Computed values

Formula & Symmetry & Method & Remark & Calculated band gap [eV] \\
\hline
AgGaSi2P4 & I-42m & TASK & - & 0.86 \\
SbAs$_{9}$Cl$_{26}$ & #1 & HSE06 & - & 2.25 \\
K3Na3Sc2In4O12 & C2/m & HSEsol & - & 4.33 \\
MoAs$_{2}$Te$_{2}$ & #194 & HSE06 & - & 1.08 \\
Zr$_{2}$Nb$_{2}$MoN$_{6}$ & #63 & HSE06 & - & 0.46 \\
Ho$_{4}$In$_{2}$O$_{9}$ & #36 & HSE06 & 4f levels left out & 3.86 \\
ZnSc$_{7}$N$_{8}$ & #225 & r2SCAN & - & 0.00 \\
Cu2HgTiTe4 & P-42m & HSE06 & - & 1.54 \\
La$_{2}$W$_{2}$O$_{9}$ & #2 & HSE06 & - & 4.51 \\
MoON & I41md & r2SCAN & - & 0.00 \\
Rb$_{2}$W$_{3}$O$_{9}$(SeO$_{3}$) & #173 & G0W0 with spin-orbit coupling & - & 4.58 \\
CuCdBeAlTe$_{4}$ & #82 & r2SCAN+rVV10 & - & 1.95 \\